Calculated properties

## a-HfO2 (6.7 OH/nm²), reaction MoCl5 → MoCl4* + Cl* at a full inhibitor layer of (dimethylamino)trimethylsilane (bound by SiMe3(NMe2) + H* → SiC3H9* + C2H7N; 2.5 per nm²), less one molecule per cell,, 1.19 nm² cell
r²SCAN+rVV10 results
remark: one patch of a glass that a learned potential made
Bader partial charge on the reacting Hf atom in the transition-state structure: 2.70 e
Bader partial charge on the reacting O atom in the transition-state structure: -1.20 e
Bader partial charge on the reacting Mo atom in the transition-state structure: 2.10 e
Bader partial charge on the reacting Cl atom in the transition-state structure: -0.74 e

## bare (110) face of tungsten, reaction Hf(OiPr)4 → Hf(OiPr)3* + OiPr* (Hf(OiPr)4 = tetraisopropoxohafnium) at a full inhibitor layer of bis(dimethylamino)dimethylsilane (bound by SiMe2(NMe2)2 → SiC4H12N* + C2H6N*; 1.3 per nm²), less one molecule per cell,, 1.48 nm² cell
r²SCAN+rVV10 results
Bader partial charge on the reacting Hf atom in the transition-state structure: 2.21 e
Bader partial charge on the reacting O atom in the transition-state structure: -1.20 e

## bare (0001) face of ruthenium, reaction HfCl4 → HfCl3* + Cl* at a full inhibitor layer of pivalic acid (bound by tBuCOOH → C5H9O2* + ½ H2; 3.8 per nm²), less one molecule per cell,, 1.57 nm² cell
r²SCAN+rVV10 results
remark: the inhibitors move aside, over an unknown barrier
Bader partial charge on the reacting Hf atom in the transition-state structure: 2.16 e
Bader partial charge on the reacting Cl atom in the transition-state structure: -0.54 e

## HfF4(100), ligand transfer F* + SiCl2(CH3)2 → Cl* + SiFCl(CH3)2, which hands Cl to a top Hf atom (originally bonded to 6 F), 1.52 nm² cell
r²SCAN+rVV10 results
net Bader charge on the reacting Hf atom at the saddle point: 2.90 e
net Bader charge on the reacting F atom at the saddle point: -0.78 e
net Bader charge on the reacting Si atom at the saddle point: 2.90 e
net Bader charge on the reacting Cl atom at the saddle point: -0.66 e

## monoclinic ZrO2(-111) ALD starting surface with 4.5 bridging hydroxyls (OH) per nm², reaction O-Hf(NMe2)3* + H2O → O-Hf(NMe2)2(OH)* + HNMe2 (co-reactant's ligand exchange; following O-H* + Hf(NMe2)4 → O-Hf(NMe2)3* + HNMe2; the grafted Hf is bonded to two O of the surface), 1.33 nm² cell
r²SCAN+rVV10 results
q_Bader of the reacting Hf atom at the TS: 2.56 e
q_Bader of the reacting N atom at the TS: -1.24 e
q_Bader of the reacting O atom at the TS: -1.23 e
q_Bader of the reacting H atom at the TS: 0.57 e

## hydroxylated hexagonal La2O3(0001), with 10.0 OH per nm², reaction O-Hf(NEtMe)3* + H2O → O-Hf(NEtMe)2(OH)* + HNEtMe (co-reactant's ligand exchange; following O-H* + Hf(NEtMe)4 → O-Hf(NEtMe)3* + HNEtMe; the grafted Hf is bonded to one O and one OH of the surface), 1.20 nm² cell
r²SCAN+rVV10 results
q_Bader of the reacting Hf atom at the TS: 2.56 e
q_Bader of the reacting N atom at the TS: -1.23 e
q_Bader of the reacting O atom at the TS: -1.25 e
q_Bader of the reacting H atom at the TS: 0.56 e